hexagonal TiTaSi2 (P-6m2) was studied in PET-OMAD-S (machine-learned potential), where its lowest zone-center optical phonon frequency (negative if imaginary) equals 144.3 cm-1.
In the lab, TiO2 (phase not stated) shows a refractive index of 2.9 (at 488 nm, 298 K) and a size of the birefringence of 0.287 (single crystal). In the lab, TiO2 (rutile, P42/mnm) shows an electronic permittivity of 7.37 (weighted mean over directions). TiO2 (P3121) was studied in GGA-PBE, where its lowest zone-center optical phonon frequency (negative if imaginary) equals 30.93 cm-1, its ε∞ (isotropic average) equals 3.658, its direction-averaged n(0) equals 1.913 and its Δn (ne − no) equals 0.036.